Calculated properties

Task: estimate the r²SCAN+rVV10 result for Ta2Re2SeTe7 (space group P3m1) (at 3 GPa).
Answer: electronic density of states near the Fermi level (within about 0.4 eV) 0.671 states/eV per atom

Task: estimate the PW91 result for Fe<sub>2</sub>Co<sub>3</sub>Pt<sub>7</sub>Ni<sub>2</sub> (space group P4mm, tetragonal).
Answer: electronic density of states near the Fermi level (within about 0.4 eV) 1.113 states/eV per atom, spin polarization near the Fermi level -40.36 % and largest local magnetic moment (spin contribution) 2.813 μ_B

Q: What does GGA-PBE give for HFeSe2 (space group P-1)?
A: The electronic density of states near the Fermi level (within about 0.4 eV) is 0.777 states/eV per atom and the largest local magnetic moment (spin contribution) is 1.075 μ_B.

Task: estimate the GGA-PBEsol result for Cu<sub>6</sub>S<sub>4</sub>SeTe (space group P3m1, trigonal).
Answer: electronic density of states near the Fermi level (within about 0.4 eV) 0.724 states/eV per atom, modulus of rigidity (Hill average) 13.23 GPa, Young's modulus (Voigt–Reuss–Hill average) 37.78 GPa, c<sub>11</sub> 98.45 GPa, c<sub>12</sub> 78.90 GPa and c<sub>13</sub> 77.53 GPa

Q: What does BLYP give for Ta<sub>2</sub>W<sub>2</sub>Ge<sub>3</sub>Si<sub>5</sub> (space group Pm, monoclinic)?
A: The electronic density of states near the Fermi level (within about 0.4 eV) is 0.263 states/eV per atom.

Q: What does GGA-PBE give for RuCo<sub>2</sub>NiSi<sub>8</sub> (space group P2/m, monoclinic) (biaxially strained by -1% in the (001) plane)?
A: The electronic density of states near the Fermi level (within about 0.4 eV) is 0.339 states/eV per atom.

Task: estimate the GGA-PBE result for AuAg<sub>8</sub>In<sub>2</sub>Sb (space group Amm2, orthorhombic) (biaxially strained by -1.6% in the (001) plane).
Answer: electronic density of states near the Fermi level (within about 0.4 eV) 0.314 states/eV per atom, strain energy E<sub>s</sub> 2.758 meV/atom and mean in-plane stress σ<sub>∥</sub> (positive = tensile) -1.515 GPa

Task: estimate the GGA-PBE result for Nb<sub>2</sub>CN (space group C2/m, monoclinic) (biaxially strained by -1.5% in the (001) plane).
Answer: electronic density of states near the Fermi level (within about 0.4 eV) 0.422 states/eV per atom, strain energy E<sub>s</sub> 9.446 meV/atom and mean in-plane stress σ<sub>∥</sub> (positive = tensile) -9.489 GPa